First-principles data

SrCaTi2O6 [Imm2] was studied in SevenNet-l3i5 (machine-learned potential), where its formation energy from the elements equals -3.13 eV atom⁻¹.
Ni2CoMn [Pmm2] (-3% isotropic strain within the (001) plane) was studied in DFT (PBEsol), where its volume equals 10.3 A^3/atom.
Within PET-OMat-S (machine-learned potential), Al3AgRu4Ti2 [P4mm] is found to have a lowest ω_opt(Γ) (< 0 if imaginary) of 64.09 cm^-1.
Co5PtFeMn [Pmmm] was studied in DFT (PBEsol), where its volume equals 11.2 A^3/atom.
CoCl2 [P-3m1] (in the CoBr2 lattice) was studied in rev-vdW-DF2, where its G_Hill equals 5.62 GPa, its Young's modulus (Voigt–Reuss–Hill average) equals 13.21 GPa, its c11 equals 43.75 GPa, its c12 equals 16.80 GPa, its c13 equals -2.18 GPa and its c33 equals 1.24 GPa.
Within DFT (PBE), Si2GeSn [P3m1] (+3% isotropic strain within the (0001) plane) is found to have a lowest ω_opt(Γ) (< 0 if imaginary) of 58.90 cm^-1.
Au2BrI [Amm2] (+1% isotropic strain within the (010) plane) was studied in PBE+D3(BJ), where its a equals 3.842 Å, its unit-cell edge length b equals 6.965 Å, its c equals 8.504 Å, its mass density equals 8.766 g/cm^3, its mean nearest-neighbour distance equals 2.628 Å and its shortest I nearest-neighbour distance equals 2.686 Å.
Within PW91, Cd2AsI [P3m1] is found to have a calculated electronic band gap of 0.00 eV.